tetragonal Au4RhSc5 [P4/mmm], (110) surface, 4.7 Å thick / DFT (PBEsol) / near-Fermi-level density of states (DOS, window half-width ≈ 0.2 eV) 0.933 states/eV per atom
orthorhombic CuLaCaSSe2 [Cmcm], neutral point defect V_Cu, 36-atom supercell, elemental reference states / r2SCAN meta-GGA / ΔEf 1.03 eV
monoclinic Al3Ga3ScN7 [Cm] / PBEsol0 / theoretical largest eigenvalue gap in the neighborhood of the Fermi level 4.816 eV / theoretical HOMO-LUMO gap 4.816 eV
tetragonal In2CS [P-4m2] / HSE06 hybrid DFT / stiffness matrix element C44 46.76 GPa / Poisson's ratio (Hill) 0.300 / polycrystalline P-wave velocity 5.097 km/s / S-wave velocity of the polycrystalline material 2.724 km/s / θD from the mean sound velocity 330.3 K
monoclinic FeSc5 [C2/m], (110) surface, 12.2 Å thick / DFT (PBEsol) / near-Fermi-level density of states (DOS, window half-width ≈ 0.2 eV) 1.462 states/eV per atom
hexagonal AlCuNiZr [P-6m2], (11-20) surface, 6.2 Å thick / optPBE-vdW / work function φ 4.54 eV
tetragonal Ga2Ca2Sr [P4/mbm] / r2SCAN meta-GGA (remark: doubtful) / near-Fermi-level density of states (DOS, window half-width ≈ 0.2 eV) 0.553 states/eV per atom
Rb2NbO3F [I4mm], (100) surface, 6.0 Å film / r²SCAN+D3(BJ) / IP 4.15 eV